Simulation summary

## Mn2CoIn [F-43m, No. 216], (001) plane strained biaxially by +3.6%
WC results
remark: doubtful
calculated energy gap: 0.0 eV